First-principles data

CaAg4As2 (R-3m)
functional: r2SCAN
ε_2 at 0.5 eV excluding the intraband (Drude) term: 8.8
ε_2 at 0.75 eV excluding the intraband (Drude) term: 8.1
ε_2 at 1 eV excluding the intraband (Drude) term: 5.6
ε_2 at 1.25 eV excluding the intraband (Drude) term: 5.6
ε_2 at 1.5 eV excluding the intraband (Drude) term: 7.5
ε_2 at 2 eV excluding the intraband (Drude) term: 21

Ag9Zn2Al (P4/mmm, No. 123)
functional: r2SCAN
ε_2 at 0.5 eV excluding the intraband (Drude) term: 91
ε_2 at 0.75 eV excluding the intraband (Drude) term: 29
ε_2 at 1 eV excluding the intraband (Drude) term: 12
ε_2 at 1.25 eV excluding the intraband (Drude) term: 6.3
ε_2 at 1.5 eV excluding the intraband (Drude) term: 3.7
ε_2 at 2 eV excluding the intraband (Drude) term: 6.6

Ca3Pt8In (R3m, No. 160)
functional: r2SCAN
ε_2 at 3 eV excluding the intraband (Drude) term: 16
ε_2 at 5 eV excluding the intraband (Drude) term: 7.1

Hf2WB6 (P6/mmm)
functional: r2SCAN
ε_2 at 3 eV excluding the intraband (Drude) term: 12
ε_2 at 5 eV excluding the intraband (Drude) term: 11

SrPtAu11 (C2/m)
functional: r2SCAN
ε_2 at 3 eV excluding the intraband (Drude) term: 11
ε_2 at 5 eV excluding the intraband (Drude) term: 5.4

MgPd15Bi4 (P4/mmm, No. 123)
functional: r2SCAN
ε_2 at 0.5 eV excluding the intraband (Drude) term: 52
ε_2 at 0.75 eV excluding the intraband (Drude) term: 50
ε_2 at 1 eV excluding the intraband (Drude) term: 40
ε_2 at 1.25 eV excluding the intraband (Drude) term: 33
ε_2 at 1.5 eV excluding the intraband (Drude) term: 35
ε_2 at 2 eV excluding the intraband (Drude) term: 37

MnNiPtZn (I-4m2, No. 119)
functional: r2SCAN
ε_2 at 0.5 eV excluding the intraband (Drude) term: 18
ε_2 at 0.75 eV excluding the intraband (Drude) term: 38
ε_2 at 1 eV excluding the intraband (Drude) term: 60
ε_2 at 1.25 eV excluding the intraband (Drude) term: 51
ε_2 at 1.5 eV excluding the intraband (Drude) term: 40
ε_2 at 2 eV excluding the intraband (Drude) term: 34

BaZnGe (P6_3/mmc, No. 194)
functional: r2SCAN
ε_2 at 0.5 eV excluding the intraband (Drude) term: 12
ε_2 at 0.75 eV excluding the intraband (Drude) term: 8.9
ε_2 at 1 eV excluding the intraband (Drude) term: 6.2
ε_2 at 1.25 eV excluding the intraband (Drude) term: 17
ε_2 at 1.5 eV excluding the intraband (Drude) term: 22
ε_2 at 2 eV excluding the intraband (Drude) term: 14